Computed values

According to r2SCAN, a rhenium dopant on an yttrium site (Re_Y) in Al₃YN₄ (No. 8) (chemically ordered alloy) has a nearest-neighbour Re–N distance, charge state +4 of 1.81 Å, an off-centre displacement of the Re atom at charge +4 of 0.04 Å, a nearest-neighbour Re–N distance, charge state +3 of 1.85 Å, an off-centre displacement of the Re atom at charge +3 of 0.02 Å, a nearest-neighbour Re–N distance, charge state +2 of 1.92 Å and an off-centre displacement of the Re atom at charge +2 of 0.10 Å.